[PBEsol] TaVW6 (Cmmm): cell volume per atom = 15.5 Å3/atom
[HSE06] GaAlBAs2P (P1), P1 ordered phase, 56% dissimilar pairs: cell volume per atom = 18.7 Å3/atom
[PBEsol] In4SbTe3S (Cm): cell volume per atom = 28.1 Å3/atom
[r2SCAN+D3(BJ)] DyIBr (P2_1/m): cell volume per atom = 36.3 Å3/atom